[r2SCAN] La2GaSi (P21/m): mean net atomic charge of La from Bader analysis = 1.25 e, mean net atomic charge of Ga from Bader analysis = -1.06 e, mean net atomic charge of Si from Bader analysis = -1.43 e
[r2SCAN] Eu4MgTi3O12 (P-1): mean net atomic charge of Eu from Bader analysis = 1.88 e, mean net atomic charge of Mg from Bader analysis = 1.75 e, mean net atomic charge of Ti from Bader analysis = 2.32 e, mean net atomic charge of O from Bader analysis = -1.35 e
[r2SCAN] Li2MoO4 (R-3): mean net atomic charge of Li from Bader analysis = 0.90 e, mean net atomic charge of Mo from Bader analysis = 2.73 e, mean net atomic charge of O from Bader analysis = -1.14 e
[r2SCAN+U+rVV10] RbNaNi2Cl8 (R-3): mean net atomic charge of Rb from Bader analysis = 0.89 e, mean net atomic charge of Na from Bader analysis = 0.89 e, mean net atomic charge of Ni from Bader analysis = 1.23 e, mean net atomic charge of Cl from Bader analysis = -0.53 e